Crystal, Space group, Functional, Result
YCsGeS₃, P2₁/m, r2SCAN+rVV10, EFG tensor eigenvalue V_zz for Cs -8.88 ×10²¹ V/m²; asymmetry parameter η of the Cs EFG tensor 0.64; Cs quadrupolar coupling constant C_Q (absolute value) 0.736 MHz; highest NQR transition frequency for Cs 0.151 MHz; EFG tensor eigenvalue V_zz for Y 1.81 ×10²¹ V/m²; asymmetry parameter η of the Y EFG tensor 0.53
PdIrMg₂, P4/mmm, r2SCAN, EFG tensor eigenvalue V_zz for Mg 1.14 ×10²¹ V/m²; asymmetry parameter η of the Mg EFG tensor 0.84; Mg quadrupolar coupling constant C_Q (absolute value) 5.50 MHz; highest NQR transition frequency for Mg 1.49 MHz; EFG tensor eigenvalue V_zz for Pd 3.94 ×10²¹ V/m²; asymmetry parameter η of the Pd EFG tensor 0.00
GaSr₂, Cmcm, r2SCAN, EFG tensor eigenvalue V_zz for Ga 3.62 ×10²¹ V/m²; asymmetry parameter η of the Ga EFG tensor 0.34; Ga quadrupolar coupling constant C_Q (absolute value) 14.9 MHz; highest NQR transition frequency for Ga 7.62 MHz
MnRh4CuIn2, P4/mmm, r2SCAN, EFG tensor eigenvalue V_zz for Mn 0.10 ×10²¹ V/m²; asymmetry parameter η of the Mn EFG tensor 0.47; Mn quadrupolar coupling constant C_Q (absolute value) 0.794 MHz; highest NQR transition frequency for Mn 0.229 MHz; EFG tensor eigenvalue V_zz for Rh -1.32 ×10²¹ V/m²; asymmetry parameter η of the Rh EFG tensor 0.75
Sc3Cu2Ga2, Immm, r2SCAN, EFG tensor eigenvalue V_zz for Cu 7.27 ×10²¹ V/m²; asymmetry parameter η of the Cu EFG tensor 0.15; Cu quadrupolar coupling constant C_Q (absolute value) 38.7 MHz; highest NQR transition frequency for Cu 19.4 MHz; EFG tensor eigenvalue V_zz for Ga 10.3 ×10²¹ V/m²; asymmetry parameter η of the Ga EFG tensor 0.46
Co₃La₂, Immm, r2SCAN, EFG tensor eigenvalue V_zz for La -12.2 ×10²¹ V/m²; asymmetry parameter η of the La EFG tensor 0.89; La quadrupolar coupling constant C_Q (absolute value) 60.8 MHz; highest NQR transition frequency for La 11.9 MHz
C₂₄H₁₂B₂N₄O₄, P1̄, r2SCAN+rVV10, EFG tensor eigenvalue V_zz for B 2.79 ×10²¹ V/m²; asymmetry parameter η of the B EFG tensor 0.84; B quadrupolar coupling constant C_Q (absolute value) 2.74 MHz; highest NQR transition frequency for B 1.52 MHz
Sn₂Cu₂Ca, C2/m, r2SCAN, EFG tensor eigenvalue V_zz for Ca -1.76 ×10²¹ V/m²; asymmetry parameter η of the Ca EFG tensor 0.81; Ca quadrupolar coupling constant C_Q (absolute value) 1.74 MHz; highest NQR transition frequency for Ca 0.346 MHz; EFG tensor eigenvalue V_zz for Cu 2.58 ×10²¹ V/m²; asymmetry parameter η of the Cu EFG tensor 0.53
Cu₃CoZr₄, Pmm2, r2SCAN, EFG tensor eigenvalue V_zz for Co 4.74 ×10²¹ V/m²; asymmetry parameter η of the Co EFG tensor 0.27; Co quadrupolar coupling constant C_Q (absolute value) 48.1 MHz; highest NQR transition frequency for Co 10.2 MHz
Ca(HSeO₃)₂·H₂O, P1̄, r2SCAN, EFG tensor eigenvalue V_zz for Ca -1.95 ×10²¹ V/m²; asymmetry parameter η of the Ca EFG tensor 0.06; Ca quadrupolar coupling constant C_Q (absolute value) 1.92 MHz; highest NQR transition frequency for Ca 0.412 MHz
AgTa3O8, Ibam, r2SCAN, EFG tensor eigenvalue V_zz for Ag -4.14 ×10²¹ V/m²; asymmetry parameter η of the Ag EFG tensor 0.85
SnSc₂Y, P4/mmm, r2SCAN, EFG tensor eigenvalue V_zz for Y -4.33 ×10²¹ V/m²; asymmetry parameter η of the Y EFG tensor 0.00; EFG tensor eigenvalue V_zz for Sc -3.47 ×10²¹ V/m²; asymmetry parameter η of the Sc EFG tensor 0.09; Sc quadrupolar coupling constant C_Q (absolute value) 18.5 MHz; highest NQR transition frequency for Sc 3.95 MHz